Computed values

RPBE gives the (0001) surface of Mn4Sb3Te (P-6m2) (remark: on (0001), next to Mn) an E<sub>a</sub>(N<sub>2</sub>(g) dissociative adsorption, RPBE) of 3.43 eV and a N<sub>2</sub> dissociation TS energy (RPBE) of 3.433 eV.
RPBE gives MoHfGe (2 1 0) (Pnma) (remark: on (210), nearest to Hf and Mo) an E<sub>a</sub>(N<sub>2</sub>(g) dissociative adsorption, RPBE) of 0.07 eV.
RPBE gives ordered Zr<sub>0.375</sub>Ti<sub>0.625</sub>N (01-12) (R-3m) (remark: on the ZrTiN2 side of (01−12), next to N, Ti and Zr) an E<sub>a</sub>(N<sub>2</sub>(g) dissociative adsorption, RPBE) of 2.99 eV, a ΔE‡(N<sub>2</sub>* dissociation, RPBE) of 3.23 eV, a N<sub>2</sub> dissociation TS energy (RPBE) of 2.988 eV and an E<sub>ads</sub>(dissociated N<sub>2</sub>, adjacent fragments, RPBE) of 2.63 eV.
RPBE predicts that Al<sub>6</sub>Co<sub>5</sub> (1 0 0) (Immm) (remark: on (100), next to Al and Co) has an E<sub>a</sub>(N<sub>2</sub>(g) dissociative adsorption, RPBE) of 1.37 eV, a ΔE‡(N<sub>2</sub>* dissociation, RPBE) of 2.11 eV, a N<sub>2</sub> dissociation TS energy (RPBE) of 1.366 eV and an E<sub>ads</sub>(dissociated N<sub>2</sub>, adjacent fragments, RPBE) of -0.29 eV.